DFT results

rutile polymorph of TiO2, coherent (001) epilayer on SnO2 substrate, SG I-4 by r2SCAN+rVV10 (remark: not checked against measurements) → share of O in the valence band edge 0.94, share of Ti in the valence band edge 0.06, share of Ti in the conduction band edge 0.95, share of O in the conduction band edge 0.05
freestanding (100)-oriented Hf0.5Zr0.5O2 thin film 6 cation layers thick, cut from the ferroelectric orthorhombic Pca2_1 phase, polar axis c, Hf and Zr in alternate planes, 1×2 cell, bare, doped with 2 Y for Hf and 1 O vacancy per 51 Å² cell, dopants in the second cation layer at the face with the lower vacuum level before doping by r2SCAN+rVV10 (remark: not checked against measurements; the doped film is only metastable; the k-mesh can miss a band edge) → ionisation energy (face with the higher vacuum level before doping) 7.59 eV, ionisation energy (face with the lower vacuum level before doping) 7.00 eV, electron affinity (face with the higher vacuum level before doping) 3.94 eV, electron affinity (face with the lower vacuum level before doping) 3.36 eV, computed band gap (counting any surface states) 3.64 eV
the reaction cyclo[C(CH3)CH2CH2CH2CH]* → cyclo[C(CH3)CH2CH2CHCH]* + H* on Al/Sc-terminated Al3Sc(111) by harmonic transition-state theory on optB88-vdW//rev-vdW-DF2 (remark: the same calculation in rev-vdW-DF2 missed its lab check on barriers) → log10 of the forward rate constant in s⁻¹ (200 °C) 5.8, log10 of the forward rate constant in s⁻¹ (300 °C) 6.9, log10 of the forward rate constant in s⁻¹ (400 °C) 7.7, log10 of the backward rate constant in s⁻¹ (300 °C, per site at unit coverages) 5.7, log10 of the reaction probability per collision from the gas (300 °C) -3.7
wurtzite Al0.67Sc0.33N with Gd on 16.7% of the cation sites, stress-free, one quasi-random Al24Sc16Gd8N48 cell, uniform polarization reversal through the layered hexagonal structure by DFT (LDA) (remark: not checked against measurements) → switching barrier 75.7 meV per formula unit, energy of the reversed state relative to the start, with the dopants left in place 0.2 meV per formula unit
bare Ru(0001), ordered monolayer of the thiol C12H23F3S (R-SH → RS* + ½ H2, R = 12,12,12-trifluorododecyl), 3.97 molecules per nm², 1 per cell by optB88-vdW on rev-vdW-DF2 geometries (remark: not checked against measurements) → reaction energy per molecule (from the uncoated surface and the gas, negative if favourable) -3.45 eV
decomposition of adsorbed Al(N(CH3)2)(CH3) to adsorbed Al(CH3) and N(CH3)2 fragments on the Al-terminated (110) surface of γ-TiAl by RPBE//rev-vdW-DF2 → activation barrier from the adsorbed reactant 0.65 eV
a 5-atom In cluster on Mo(110), lowest flat-lying form by r2SCAN+rVV10 → shortest In-In distance within the cluster 2.93 Å, shortest distance to a surface Mo atom 2.78 Å, net Bader charge on the cluster -0.13 e, net Hirshfeld spin moment on the cluster 0.0 μB, adhesion energy against the free cluster frozen in this shape (positive if bound) 11.04 eV
loss of H⁻ from InH3(PH3) on gas-phase electron attachment to leave neutral InH2(PH3) by B2GP-PLYP-D3(BJ)//ωB97X-D3(BJ) (remark: not checked against measurements) → thermochemical threshold energy at 0 K 2.52 eV
CCHCHCHCHC* dissociation to 2 CHCHC* on Ir(111) by RPBE//rev-vdW-DF2 → activation barrier from the adsorbed reactant 1.63 eV
adsorbed SiBrCl2 on Si–Ti-terminated C54-TiSi2(131) (lattice constants ordered a < b < c) by rev-vdW-DF2 (remark: this method missed its lab check) → formation energy (against HCl(g), SiH4(g), HBr(g) and H2(g)) -4.62 eV
C (Fd-3m), F on C's site, net spin 0 μB at charge +1 and 1 μB at charge 0 by DD-r2SCAN (remark: such values missed their lab check) → vertical emission energy if radiative (electron capture at charge +1) 4.07 eV, vertical photoionization energy (electron release from charge 0) 4.59 eV, vertical emission energy if radiative (hole capture at charge 0) 0.99 eV, vertical photoionization energy (hole release from charge +1) 1.52 eV
monoclinic HfO2, N–H defect pair (N_O–H_i), O site type: 3 × Hf at mean 2.08 Å, spin polarization 1 μB at q = +1 and 0 μB at q = 0 by DD-r2SCAN (remark: one charge is never the lowest (negative U); the host also self-traps holes; from an extrapolated curve; such barriers missed their lab check, and real ones can be far lower) → classical capture barrier from the configuration-coordinate curves (hole capture at charge 0) 0.05 eV
nitrogen-on-oxygen substitutional defect in InGaZnO4 (amorphous), at an O site originally bonded to Ga at 1.92 Å, Zn at 2.00 Å, Ga at 2.11 Å, In at 2.25 Å by hybrid DFT (HSE06) (remark: a learned potential made the glass; not checked against measurements, and a related check on crystals missed; a single hole may be bound too weakly; one site in one model) → transition level below conduction band (+1/0) 0.87 eV, transition level below conduction band (0/-1) 1.16 eV, transition level above valence band (+1/0) 1.55 eV, transition level above valence band (0/-1) 1.26 eV
α-MoCl2 by optB88-vdW//rev-vdW-DF2 (remark: not checked against measurements) → energy of formation -1.14 eV/atom; vs experiment: formation enthalpy -288.6 kJ/mol (298 K)
gaseous Hf(MeCp)Me(OMe)⁻, singlet, anion of: methoxo(methyl)(methylcyclopentadienyl)hafnium by PBE0-D3(BJ)//ωB97X-D3(BJ) (remark: more diffuse functions might bind the anion more) → electronic energy of the triplet relative to the singlet 0.31 eV
B substituting for Si at the coincidence interface of C54 TiSi2(001) with Ta-terminated WC-type TaN(0001), substituting for Si 0.6 Å from the interface plane, one solute atom per 1.38 nm², matched at 7:19 surface cells, rotated by 4.2°, TaN strained by -1.2% and -1.8%, with a the shortest axis and c the longest by DFT (r2SCAN) (remark: not checked against measurements; an idealized interface, with no sites tried inside the TaN; the host has moments that may be an artifact) → segregation energy from a substitutional site in bulk TiSi2 (negative if bound) -1.24 eV